Computed values

Compound  Space group  System  Functional  Remark  Result
tetragonal AuIr2Si2  I4/mmm  As on the Si site, 1/18 substitution  hybrid DFT (HSE06)  -  density of states within about 0.4 eV of the Fermi energy 0.148 states/eV per atom
Mg2Rh5CoB2  P4/mbm  neutral B-on-Rh antisite (14-fold site), 40-atom cell  AM05  -  density of states within about 0.4 eV of the Fermi energy 0.587 states/eV per atom; electron spin polarization in an energy window around EF -32.89 %; total spin moment ms of the cell 9.116 μ_B; highest spin magnetic moment among all atomic sites 1.964 μ_B
beta-CuCNS  P63mc  Bi on the Cu site, 1/8 substitution  DFT (PBEsol)  -  substitution energy 2.4 eV
RbReO4  I41/a  Mo substituting for Re, 1 in 8  DFT (r2SCAN)  -  total spin moment ms of the cell 1 μ_B; highest spin magnetic moment among all atomic sites 0.225 μ_B
In3GaSb4Se4Te8  Pm  -  rev-vdW-DF2  -  average bond length from In to its 6 closest atoms 2.963 Å; average bond length from Ga to its 6 closest atoms 2.965 Å
B2 CoAl  Pm-3m  Mn substituting for Al, 1 in 16  DFT (r2SCAN)  -  a 2.829 Å; ⟨dNN⟩ (dopant site, 8-fold coordination) 2.464 Å; ΔV_atom/V_atom 0.612 %
trigonal Mo3S5Se  P3m1  As on the S site (site 2 of 5), 1/20 substitution  r2SCAN+rVV10  -  a 3.211 Å; c 18.46 Å; ⟨dNN⟩ (dopant site, 3-fold coordination) 2.522 Å; ΔV_atom/V_atom -0.633 %
orthorhombic Ta4VTiHf2Ge4  Amm2  -  DFT (r2SCAN)  -  formation energy per atom -0.5 eV per atom
monoclinic Zn8Pd4Y  C2/m  neutral vacant Zn site (site 1 of 4), 26 atoms per supercell, pure elements as reference  r2SCAN+rVV10  -  defect formation enthalpy ΔHf 1.0 eV
rhombohedral VZnLa2O6  R-3  neutral antisite vanadium on the La sublattice, 30-atom host supercell  DFT (r2SCAN)  -  average outward breathing displacement of the defect's nearest neighbours -0.411 Å; greatest distance moved by any host atom 0.424 Å
ScPd5As  P4/mmm  Ga substituting for As, 1 in 4  DFT-LDA  doubtful: it includes the strain energy of another functional's geometry  substitution energy -0.4 eV
tetragonal Ag4Pd5  I4/mmm  -  HSEsol  -  calculated band gap 0.0 eV